r2SCAN meta-GGA predicts that Y₃FeAl₃Ge₂ (#189) has a largest atomic moment of 2.09 μB, a magnetisation of 0.00 T, a size of the spin polarisation at Fermi level of 0.0 % and a lead of parallel spins over the best other order of -197 meV per magnetic atom.
DFT (PBE) predicts that CuTa₂O₆ (copper(II) tantalate) (#71) has a largest atomic moment of 0.58 μB, a magnetisation of 0.00 T and a lead of parallel spins over the best other order of -16 meV per magnetic atom.
r2SCAN meta-GGA predicts that CrV₂O₇ (#12) (remark: the magnetic order is undecided) has a largest atomic moment of 1.66 μB, a magnetisation of 0.17 T, a size of the spin polarisation at Fermi level of 100 % and a lead of parallel spins over the best other order of 0.0 meV per magnetic atom.
r2SCAN meta-GGA predicts that Ti₃Fe₉Si₄ (#221) has a largest atomic moment of 2.92 μB, a magnetisation of 0.26 T, a size of the spin polarisation at Fermi level of 100 % and a lead of parallel spins over the best other order of 52 meV per magnetic atom.